First-principles data

Formula  Case  Theory  Remark  Result
H-passivated Si(001)-(2×1) with rebonded SB step edges  reaction GeH4(g) + H* → GeH3* + H2(g) (exchange with a surface group; the molecule's Ge atom gives one of its own H atoms to the leaving group, and takes the surface's) at a surface Si atom that is rebonded to a step, periodic surface cell, 4.73 nm²  transition-state theory on RPBE//r2SCAN+rVV10  not checked against measurements  common logarithm of the barrier-crossing frequency per free site, in s⁻¹, from the gas at 1 Torr and 400 °C -11.0; common logarithm of the barrier-crossing frequency per free site, in s⁻¹, from the gas at 1 Torr and 600 °C -7.2; common logarithm of the barrier-crossing frequency per free site, in s⁻¹, from the gas at 1 Torr and 800 °C -4.8; common logarithm of the barrier-crossing frequency per free site, in s⁻¹, from the gas at 1 Torr and 1000 °C -3.1
α-cristobalite SiO2(101) surface with a single-silanol density of 4.9 nm⁻²  reaction O-SiMe3* + H → O-SiMe2(CH2)* + H2 (hydrogen abstraction by a radical; following O-H* + SiMe3(NMe2) → O-SiMe3* + HNMe2; the grafted Si is bonded to one O of the surface), periodic surface cell, 1.63 nm²  transition-state theory on ωB97M-V//r2SCAN+rVV10  not checked against measurements  common logarithm of the barrier-crossing frequency per free site, in s⁻¹, from the gas at 1 Torr and 100 °C -0.4; common logarithm of the barrier-crossing frequency per free site, in s⁻¹, from the gas at 1 Torr and 200 °C 0.8; common logarithm of the barrier-crossing frequency per free site, in s⁻¹, from the gas at 1 Torr and 300 °C 1.6; common logarithm of the barrier-crossing frequency per free site, in s⁻¹, from the gas at 1 Torr and 400 °C 2.2